Calculated properties

W(110)-(2×1)-O (0.5 ML, threefold hollow sites), bis(ethylcyclopentadienyl)ruthenium adsorbed on a full inhibitor layer of butanethiol (bound by BuSH → C4H9S* + ½ H2; 5.3 per nm²), less one molecule per cell,, 1.70 nm² surface unit cell
functional: transition-state theory on r2SCAN+rVV10
remark: not checked against measurements; the reference layer relaxed to a lower form; with estimated vibrations
Arrhenius activation energy of molecular desorption (250 °C): 0.67 eV
log10 of the prefactor of molecular desorption in s⁻¹ (250 °C): 18.2
log10 of the rate constant of molecular desorption in s⁻¹ (150 °C): 10.3
log10 of the rate constant of molecular desorption in s⁻¹ (250 °C): 11.8
log10 of the rate constant of molecular desorption in s⁻¹ (350 °C): 12.8

TiN(111) fully covered by NH groups sitting where the next N atoms would be, tetrakis(tert-butoxo)hafnium adsorbed, 1.47 nm² surface unit cell
functional: transition-state theory on r2SCAN+rVV10
remark: not checked against measurements
Arrhenius activation energy of molecular desorption (250 °C): 0.96 eV
log10 of the prefactor of molecular desorption in s⁻¹ (250 °C): 19.9
log10 of the rate constant of molecular desorption in s⁻¹ (150 °C): 8.4
log10 of the rate constant of molecular desorption in s⁻¹ (250 °C): 10.6
log10 of the rate constant of molecular desorption in s⁻¹ (350 °C): 12.1
log10 of the rate constant of molecular desorption in s⁻¹ (450 °C): 13.1